Simulation summary

At the DFT (r2SCAN) level, CaFe$_{4}$LaPb$_{4}$ (P4/mmm) shows a volume of 23.3 Å³ per atom.
According to hybrid DFT (HSE06), Ba$_{2}$IrO$_{6}$ (Fm$\bar{3}$m) (+1.5% biaxial strain in the (110) plane) has a volume of 15.5 Å³ per atom.